| Formula | Space group | System | Functional | Remark | Result |
|---|---|---|---|---|---|
| MgO | Fm-3m | Li on Mg's site next to N on O's site, charge +1, spin 1/2, about C1 symmetry, nucleus: O with 6 Mg at 2.09 to 2.16 Å, 2.77 Å from the atom with the most spin | hybrid DFT (HSE06) | this charge is never the stable one; the sign means little, as η is near 1 | quadrupolar coupling constant χ of oxygen-17 -0.71 MHz; EFG asymmetry (V$_{xx}$ − V$_{yy}$)/V$_{zz}$ 0.91 |
| the gas-phase protolysis Ti(CH3)2Cp2 + HCl → Ti(CH3)Cp2Cl + CH4 | - | - | ωB97X-D3(BJ) | - | molar activation entropy from infinitely separated reactants along the singlet reaction path at 1 bar and 298 K -160.3 J/(mol K); ZPE correction to the singlet barrier height measured from the isolated reactants 5.5 kJ/mol |
| dissociation of adsorbed Si$_{3}$H$_{8}$ into adsorbed SiH$_{3}$SiHSiH$_{3}$ and H on the Br-covered, Si-terminated NbSi$_{2}$(10-12) surface (6.5 Br nm⁻²) | - | 1.53 nm² cell | harmonic transition-state theory on rev-vdW-DF2 | this method missed its lab check on clean surfaces' barriers; the surface itself rearranges; an adsorbed state may be short-lived; the layer rearranges into a higher form than its reference, and a lower one may exist; the barrier may be far too high, as the top wasn't joined to the reactant; getting through the layer probably has a higher barrier; no saddle, as the path falls straight to the products | log₁₀ of the forward rate constant k$_{f}$ (s⁻¹) at 200 °C 1.2; log₁₀ of the forward rate constant k$_{f}$ (s⁻¹) at 300 °C 2.8; log₁₀ of the forward rate constant k$_{f}$ (s⁻¹) at 400 °C 3.9 |
| the gas-phase ligand exchange Ta(N(CH3)2)5 + Si2H6 → TaH(N(CH3)2)4 + CH3N(CH3)SiH2SiH3 | - | - | ωB97X-D3(BJ) | - | r_Ta–H (new bond in product 1) 1.78 Å; Ta–H Mayer bond order in the first product (new bond) 0.99; charge on Ta in the first product from Hirshfeld population analysis 0.65 e; r_Si–N (new bond in product 2) 1.72 Å; second-product Mayer bond order for the newly created Si–N bond 1.12; Hirshfeld partial charge on Si at the reaction center of the second product 0.26 e |
| loss of the CH$_{3}$N(CH$_{2}$)CH$_{2}$CH(CH$_{3}$)O ligand from Ni(CH$_{3}$N(CH$_{2}$)CH$_{2}$CH(CH$_{3}$)O)* to the Ni(111) surface, leaving Ni* | - | - | rev-vdW-DF2 | this method missed its lab check; DFT didn't follow the whole path | activation barrier relative to the adsorbed reactant 0.71 eV |
| germanium (100)-(2×1) surface whose dimers each carry one OH and one H, with OH always on the same side of the row | - | etch step (*Ge)2(*GeH)Ge(OH) + HF(g) → (*Ge)(*GeH)GeF(OH) + *GeH (HF breaking the Ge-Ge back bond), at the Ge that starts bonded to O at 1.80, Ge at 2.44, Ge at 2.45 and Ge at 2.52 Å, whose 2.44 Å bond breaks, 1.28 nm² cell | transition-state theory on HSE06-D3(BJ)//r²SCAN+rVV10 with a ωB97M-V cluster correction | r2SCAN+rVV10 missed its lab check on barriers | decadic logarithm of the barrier-crossing frequency per vacant site in s⁻¹ from the gas at 1 Torr and 250 °C -9.5; decadic logarithm of the barrier-crossing frequency per vacant site in s⁻¹ from the gas at 1 Torr and 600 °C -4.7; log10 of the rate constant in s⁻¹ for reaction from the adsorbed state at 25 °C -19.8; log10 of the rate constant in s⁻¹ for reaction from the adsorbed state at 250 °C -5.8; log10 of the rate constant in s⁻¹ for reaction from the adsorbed state at 600 °C 1.7 |
| the second transition state in the aqueous cleavage of the Si-O bond of Si(OSiH3)F2-OSiH3 (a cluster model of SiO2) by HF2⁻ | - | 2 further explicit waters, etchant at 1 mol/L, associative path; at this point: Si-F forms and H transfer | B3LYP-D4/C-PCM | - | Si–O(leaving group) distance 1.692 Å; magnitude of the unstable-mode frequency 177 cm-1; interatomic distance r(Si-F) for the developing bond 2.168 Å; angle of the bond being formed to the leaving-group bond 177 deg |
| amorphous indium gallium zinc oxide with an atomic ratio of In:Ga:Zn = 1:4:1 | - | O atom (bonded to 3 In; 3.13 Å from the defect) at interstitial H (charge +1; as a hydroxyl; nearest metals Zn at 2.4 Å, In at 2.7 Å, In at 2.8 Å, Zn at 2.9 Å and Ga at 3.2 Å) | DFT (r2SCAN) | not checked against measurements; a learned potential made the glass; without the cell's charged background, about 0.2 eV higher per unit of positive charge; with the core hole its sign may differ | O 1s BE shift (initial state only) vs. mean O BE of the defect-free film -0.56 eV; ΔE$_{B}$(O 1s, initial state) with respect to the same site in the defect-free cell 0.14 eV |
| zinc-blende GaAs | F-43m | W on Ga's site, in its lowest form at each charge | DD-r²SCAN | - | principal value of the isotropic elastic dipole tensor, P, for q = -1 and E$_{F}$ = E$_{VBM}$ (positive = expansive) 1.4 eV |
| third transition state in the aqueous oxidation of the Ge-Si bond of Ge(SiH3)3-SiH3 (a cluster model of SiGe) by H2O2 with NH3 | - | 3 further explicit waters, etchant at 1 mol/L, its parts already together, multistep oxidation; at this point: Ge-O forms and O-O breaks | ωB97M-V/SMD//B3LYP-D4 | - | intrinsic atomic orbital partial charge on the central germanium atom -0.57 e; leaving-silicon IAO charge 1.02 e; Wiberg bond order of the Ge–O bond being formed 0.09 |
| β-Si$_{3}$N$_{4}$(0001) functionalized with 6.0 NH$_{2}$ and 6.0 NH per square nanometer | - | reaction N-AlEt2* + NH3 + NH3 → N-AlEt(NH2)* + C2H6 + NH3 (co-reactant's ligand exchange; following N-H* + AlEt3 → N-AlEt2* + C2H6; the grafted Al is bonded to one N and two NH2 of the surface), 1.50 nm² cell | r²SCAN+rVV10 | includes a rearrangement of the surface; other bonds change too | zero-point correction to the co-adsorption energy of both molecules before reaction 0.20 eV |
| cleavage of the Ge–O bond by H$_{3}$PO$_{4}$ in water for the Ge(OH)$_{3}$-OSiH$_{3}$ cluster model of oxidized SiGe | - | 1 further explicit water, etchant at 1 mol/L, associative path | ωB97M-V/SMD//B3LYP-D4 | this method missed its lab check | G$_{rel}$ of the reactant complex (RC) at 25 °C, with the infinitely separated reactants set to zero 16.0 kJ/mol; relative Gibbs energy of TS1 (Ge-O formation, 25 °C, separated reactants taken as zero) 21.6 kJ/mol; Gibbs energy change from the separated reactants to the first intermediate (adduct) at 25 °C 13.9 kJ/mol; ΔG(separated reactants → TS2) at 25 °C (H transfer) 41.9 kJ/mol; ΔG of the second intermediate vs. separated reactants (adduct, 25 °C) 29.9 kJ/mol; ΔG‡ for Ge-O bond cleavage via TS3 measured from the separated reactants at 25 °C 36.4 kJ/mol |